Calculations on GdBiO<sub>4</sub> (C2/c) with r2SCAN yield a distance to the next valence band of its spin of 0.13 eV.